Simulation summary

According to HSE06, tetragonal SrMg2Rh2 (100) in P4/mbm (11.6 Å thick film) has a density of states within about 0.2 eV of the Fermi level of 0.356 states/eV per atom.